Computed values

A Ru-for-Cd substitution (Ru_Cd) in Mg₃CdTe₄ (P4̄3m) (an ordered alloy) was studied in r²SCAN+rVV10 (remark: the spin is unsure), where its local magnetic moment on the Ru atom in charge state -1, within its PAW sphere equals 2.26 μB.